Crystal  Symmetry  System  Method  Volume [Å³/atom]
C6H12AgN2O8  #2  at 4 GPa  rVV10  8